DFT results

crystal & case & theory & remark & result \\
\hline
initially bare Si(100), with buckled dimers (p(2×2)), after adding 10.2 Cl per nm² & one impact of a neutral 25 eV Ar atom, incident along the normal, aimed at a point 0.1 Å from the highest atom, which is Cl, on a line that passes 0.10 Å from Cl 1.0 Å above the top and 1.68 Å from Si at the top, slab at 0 K, depths below the host's highest atom, negative above it & r2SCAN molecular dynamics & one trajectory, not a mean & kinetic energy of the slab (at 463 fs) 7.64 eV; kinetic energy of the slab (at 505 fs) 7.53 eV \\
bare Pt(111) slab & one impact of a neutral 14.3 eV Xe atom, impact at 45° to the surface normal on a slab at 0 K, incoming line at perpendicular distances of 1.30 and 0.93 Å from two uppermost Pt atoms, depth positive below the highest host atom and negative above & r2SCAN molecular dynamics & one trajectory, not a mean & kinetic energy of the slab (at 1.3 fs) 0.00 eV; kinetic energy of the slab (at 16.5 fs) 0.00 eV; kinetic energy of the slab (at 30.6 fs) 0.00 eV; kinetic energy of the slab (at 44.8 fs) 0.00 eV; kinetic energy of the slab (at 59 fs) 0.01 eV; kinetic energy of the slab (at 73.6 fs) 0.05 eV \\
fluorinated (-111) facet of m-HfO2 carrying 18.3 F per nm² & one impact of a neutral 50 eV Ar atom, incident along the normal, aimed at a point 0.1 Å from the middle of the widest gap between the top atoms, on a line that passes 1.73 Å from F 1.0 Å above the top and 1.85 Å from F 0.3 Å above the top, slab at 0 K, depths below the host's highest atom, negative above it & r2SCAN molecular dynamics & one trajectory, not a mean & kinetic energy of the slab (at 111.7 fs) 13.54 eV; kinetic energy of the slab (at 153.7 fs) 12.24 eV \\
bare W(100) slab & one impact of a neutral 15 eV He atom, normal impact, in-plane distance from the aim point 1.08 Å for outermost-layer W and 1.44 Å for W at depth 1.5 Å, sample at 0 K, depths referenced to the topmost host atom, negative outward & r2SCAN molecular dynamics & one trajectory, not a mean & kinetic energy of the slab (at 87.8 fs) 0.97 eV \\
bare Cu(111) slab & one impact of a neutral 15 eV Ar atom, normal incidence, aimed 0.1 Å from the topmost Cu atom, impact parameters 0.10 Å to top-layer Cu and 1.36 Å to Cu lying 2.1 Å below the top, slab temperature 0 K, depth measured from the topmost host atom (negative above it) & r2SCAN molecular dynamics & one trajectory, not a mean & kinetic energy of the slab (at 1.3 fs) 0.00 eV; kinetic energy of the slab (at 8.9 fs) 0.00 eV; kinetic energy of the slab (at 16.6 fs) 0.00 eV; kinetic energy of the slab (at 24.4 fs) 0.01 eV; kinetic energy of the slab (at 35.1 fs) 3.70 eV; kinetic energy of the slab (at 60.2 fs) 5.89 eV \\
graphite(0001) & one impact of a neutral 42 eV Ar atom, incident along the normal, on a line that passes 0.70 Å from C at the top and 0.72 Å from C at the top, slab at 0 K, depths below the host's highest atom, negative above it & r2SCAN molecular dynamics & one trajectory, not a mean & kinetic energy of the slab (at 171.7 fs) 15.67 eV; kinetic energy of the slab (at 254.2 fs) 13.14 eV \\